DFT results

[LDA] ordered Ta0.5Nb0.5Pt (C2/m) (remark: doubtful: it includes the strain energy of another functional's geometry): alloy formation enthalpy from the Pmma parent compounds NbPt and TaPt = -3.819 meV/atom